DFT results

r²SCAN molecular dynamics run on α-quartz SiO2(0001) with 9.7 geminal silanols per nm², after adding 5.6 HCl per nm², one impact of a neutral 25 eV Ar atom, incident along the normal, on a line that passes 1.41 Å from Cl 2.6 Å above the top and 1.92 Å from H 2.7 Å above the top, slab at 0 K (remark: not checked against measurements; the total energy wasn't well conserved; one trajectory, not a mean) finished: kinetic energy of the reflected Ar = 1.26 eV, share of its energy that the reflected Ar keeps = 5.0 %, kinetic energy of the HCl (loose before the impact) ejected from the front = 0.43 eV, rotational and vibrational kinetic energy of the HCl (loose before the impact) ejected from the front (as it comes clear) = 0.12 eV
r²SCAN molecular dynamics run on slab of Si₀.₅Ge₀.₅(100)-(2×1) with one Cl at each end of every surface dimer, one impact of a neutral 50 eV Ar atom, incident at 75° from the normal, on a line that passes 1.96 Å from Cl 2.0 Å above the top and 1.78 Å from Cl 1.9 Å above the top, slab at 0 K (remark: not checked against measurements; the error in the total energy is over a tenth of the energy lost; one trajectory, not a mean) finished: kinetic energy of the reflected Ar = 47.00 eV, share of its energy that the reflected Ar keeps = 94.0 %
RPBE molecular dynamics run on rearranged form of amorphous Si3N4 with NH2 and NH, one impact of a neutral 50 eV Ar atom, incident at 55° from the normal, on a line that passes 1.34 Å from H 2.4 Å below the top and 1.36 Å from N 3.0 Å below the top, slab at 0 K (remark: not checked against measurements; one trajectory, not a mean; a learned potential made the glass) finished: kinetic energy of the reflected Ar = 13.54 eV, share of its energy that the reflected Ar keeps = 27.1 %
RPBE molecular dynamics run on hydrogen-terminated silicon (100) in the 2×1 reconstruction (one H at each end of every dimer), one impact of a neutral 15 eV Ar atom, incident normally, aimed 0.1 Å from the middle of the widest space between the top atoms, path passing Si 1.2 Å below the top at 1.91 Å and Si 2.5 Å below the top at 0.15 Å, slab at 0 K (remark: not checked against measurements; one trajectory, not a mean) finished: kinetic energy of the reflected Ar = 0.79 eV, share of its energy that the reflected Ar keeps = 5.3 %
PBEsol molecular dynamics run on freestanding monolayer h-BN, one impact of a neutral 15 eV Ar atom, incident along the normal, aimed at a point 0.1 Å from the highest B atom, on a line that passes 0.10 Å from B at the top and 1.38 Å from N at the top, slab at 0 K (remark: not checked against measurements; one trajectory, not a mean) finished: kinetic energy of the reflected Ar = 0.80 eV, share of its energy that the reflected Ar keeps = 5.4 %
r²SCAN molecular dynamics run on hydroxylated monoclinic HfO2(-111), with 2.3 terminal OH and 2.3 bridging OH per nm², after adding 6.1 HF per nm², one impact of a neutral 25 eV Ar atom, normal incidence, aimed 0.1 Å from the highest Hf atom, on a line passing 1.56 Å from an H 0.9 Å above the top and 1.62 Å from an H 0.8 Å above the top, slab at 0 K (remark: not checked against measurements; the total energy wasn't well conserved; one trajectory, not a mean) finished: kinetic energy of the reflected Ar = 0.09 eV, share of its energy that the reflected Ar keeps = 0.4 %, kinetic energy of the HF ejected from the front = 1.94 eV, rotational and vibrational kinetic energy of the HF ejected from the front (as it comes clear) = 0.05 eV